Computed values

Crystal	Case	Theory	Zero-point energy E_ZP [eV]
gaseous SnCp(OH)	name: (cyclopentadienyl)(hydroxo)tin	ωB97X-D3(BJ)	2.621